First-principles data

r2SCAN meta-GGA run on BaCa2V2O8 (space group R-3), (01-15) surface, ending in O over O and O finished: position of filled surface states above the valence band edge = 0.40 eV, mean tensile surface stress (τ_11 + τ_22)/2 = 0.6 N/m
r²SCAN+U+rVV10 run on Ti3SBr4Cl3 (space group P3) finished: bulk layer spacing d = 6.04 Å, nearest atom-pair distance across the interlayer gap = 3.74 Å
r²SCAN with HSE06 band edges run on BaCl2·H2O (space group Pnma), H vacancy, site 4c at 0.08 0.25 0.66 finished: donor level (0/+1) above E_v = 1.28 eV, donor level (0/+1) below E_c = 5.33 eV, acceptor level (−1/0) above E_v = 1.87 eV, acceptor level (−1/0) below E_c = 4.74 eV
r2SCAN meta-GGA run on wurtzite-stannite Cu2HgGeS4, (110) face, terminated by HgS over CuS finished: outward relaxation of surface Hg atoms relative to the slab center = -0.47 Å, outward relaxation of surface S atoms relative to the slab center = 0.04 Å
r2SCAN meta-GGA run on Ti3SiC2 (space group P63/mmc) finished: shortest Ti–C distance = 2.09 Å, shortest Ti–Si distance = 2.70 Å
r2SCAN meta-GGA run on La3V2N6 (space group I4/mmm, #139), Si in dilute solid solution (remark: it replaces V) finished: solution enthalpy at the solid solubility limit = 1.46 eV, misfit volume ΔV = -3.0 Å³ per solute atom
r2SCAN meta-GGA run on cubic Sc2O3 (space group Ia-3), F on O's site next to F on O's site finished: transition level (0/+2) above E_v = 4.22 eV, acceptor level (−1/0) above E_v = 4.49 eV, double acceptor level (−2/−1) above E_v = 4.79 eV
r2SCAN meta-GGA run on Ba3Sc4O9 (space group R-3m, #166), (0001) face, terminated by Sc over 3 O, from the bulk band edges finished: CBM depth below vacuum = -1.68 eV